Calculated properties

* Cu2CdSnS4 in C2: rev-vdW-DF2 average of the 4 shortest interatomic distances from the S site 2.580 Å
* Cs2KHS2O8 in C2/m: HSE06 hybrid DFT average of the 4 shortest interatomic distances from the S site 1.481 Å